Calculated properties

NiAuMg₂ [P4/mmm]; PET-OMat-S (machine-learned potential); shear modulus (VRH average): 26.23 GPa; VRH Young's modulus: 71.31 GPa; c11: 135.9 GPa; c12: 32.02 GPa; c13: 83.58 GPa; c33: 95.88 GPa